DFT results

1. CoY$_{3}$ (Pnma, #62), (001) surface, d$_{slab}$ = 9.3 Å: HSE06 calculated band gap 0.0 eV; vs experiment: bulk CoY3 (Pnma): band gap = 0 eV (a metal, no gap)
2. ordered GaAs$_{0.8}$Sb$_{0.2}$ (I$\bar{4}$, #82), (100) surface, d$_{slab}$ = 18.2 Å: r2SCAN calculated band gap 1.2 eV